Sn4S5TeSe2 [Cm] by r²SCAN -> alloy formation enthalpy from the R3m parent compounds Sn4S5Se3 and Sn4S5Te3 3.672 meV atom⁻¹